{"compound": "(110) PtAg5 surface", "space_group": "P4/mmm", "system": "8.0 Å film", "method": "HSE06 hybrid DFT", "near-Fermi-level density of states (DOS, window half-width ≈ 0.2 eV) [states/eV per atom]": 0.279}
{"compound": "Pd5Pt3Si", "space_group": "Imm2", "method": "r2SCAN meta-GGA", "crystallographic density Dx [g/cm^3]": 14.34, "mean distance to the closest neighbouring atom [angstrom]": 2.672, "a-axis length [angstrom]": 3.909, "lattice parameter b [angstrom]": 8.221, "lattice parameter c [angstrom]": 8.254, "mean Pd–neighbor distance (12 nearest neighbors) [angstrom]": 2.761}
{"compound": "TaCr3Al2C2", "space_group": "P3m1", "method": "DFT (PBEsol)", "near-Fermi-level density of states (DOS, window half-width ≈ 0.4 eV) [states/eV per atom]": 0.741}
{"compound": "ScVFe2", "space_group": "P4/mmm", "method": "WC", "near-Fermi-level density of states (DOS, window half-width ≈ 0.2 eV) [states/eV per atom]": 0.612}